Compound; Case; Theory; Remark; C_Q(⁷¹Ga) [MHz]
a-InGaZnO4 (low density, 5.53 g/cc); Ga atom (bonded to 4 O at 1.83 to 1.88 Å), defect-free, quenched sample 7; LAK on r²SCAN geometries; "such values missed their lab check; a learned potential made the glass"; 18.0